Calculated properties

Within HSE06 ΔSCF on r2SCAN geometries, an yttrium-for-aluminum substitution complexed with the nitrogen vacancy in w-AlN (charge +3, atom: Y with 4 N at 2.14 to 2.83 Å, part of the defect) (remark: such values missed their lab check, which had only other elements) is found to have a core-level Y 3d binding-energy shift (relative to Y on Al's site at charge 0) of 2.78 eV.
Within PBEsol ΔSCF on r2SCAN geometries, an yttrium-for-aluminum substitution complexed with an yttrium-for-aluminum substitution in alpha-Al$_{2}$O$_{3}$ (charge 0, atom: Y with 9 O at 2.05 to 3.06 Å, part of the defect) (remark: such values missed their lab check, which had only other elements) is found to have a core-level Y 3d binding-energy shift (relative to Y on Al's site at charge 0) of 0.04 eV.
Within r2SCAN ΔSCF, a carbon-for-oxygen substitution complexed with an yttrium-for-zirconium substitution in HfO$_{4}$Zr (space group Pc) (polar orthorhombic phase, Hf and Zr in alternate (001) planes, charge -1, on the O site with 2 Hf at 2.13 to 2.25 Å and 2 Zr at 2.13 to 2.26 Å, atom: Y with 7 O at 2.21 to 2.92 Å and 1 C at 2.45 Å, part of the defect) (remark: such values missed their lab check, which had only other elements) is found to have a core-level Y 3d binding-energy shift (relative to Y on Hf's site at charge -1) of 0.14 eV, an initial-state part of the Y 3d shift (relative to Y on Hf's site at charge -1) of 0.38 eV and a final-state (screening) part of the Y 3d shift (relative to Y on Hf's site at charge -1) of -0.24 eV.